compound & space group & system & functional & result \\
\hline
orthorhombic BaPtSi & Cmce & - & r2SCAN meta-GGA & shear modulus 26 GPa; Young's modulus 69 GPa \\
trigonal B8Hf5PbTl & P3m1 & - & r2SCAN meta-GGA & shear modulus 111 GPa; Young's modulus 262 GPa \\
Ag2MgGeS4 & I-4 & - & r²SCAN+rVV10 & bulk modulus 63 GPa \\
tetragonal Al7CsN6O2 & I-4m2 & - & r²SCAN+rVV10 & volume 11.6 Å³/atom \\
α-AlC2Ti3 & - & - & r2SCAN meta-GGA & energy of the cheapest swap of two unlike atoms 3.17 eV \\
cubic BiIrS & P213 & - & the study of doping limits (r²SCAN+rVV10, against HSE06's band edges) & p-type doping limit above the valence-band top -0.68 eV; n-type doping limit below the conduction-band bottom -0.09 eV; higher doping limit -0.09 eV \\
tetragonal ordered HgGe0.5Si0.5P2 & I-4 & - & r²SCAN+rVV10 & computed band gap 0.17 eV \\
chalcopyrite BeSiN2 & I-42d & interstitial Be & r²SCAN, against HSE06's band edges & defect's deepest level, from the nearer band edge 0.20 eV \\
hexagonal Ca2La3Si3 & P63/mcm & - & r²SCAN+rVV10 & formation energy -0.67 eV/atom \\
CaCuAl & P-6m2 & - & r2SCAN meta-GGA & bulk modulus 51 GPa \\
monoclinic Hf2N5Y3 & C2/m & - & r2SCAN meta-GGA & computed band gap 0.00 eV \\
Ni7Ga2O10 & P21/m & - & r²SCAN+U & largest atomic moment 1.69 μB; magnetisation 0.06 T; lead of parallel spins over the best other order -86 meV per magnetic atom \\